Within HSE06 on r2SCAN+rVV10 geometries, a (100) superlattice of anatase TiO2 and GeO2 (2 and 2 cation planes in turn, stress-free, space group Pmna) (remark: not checked against measurements) is found to have a calculated energy band gap of 4.39 eV.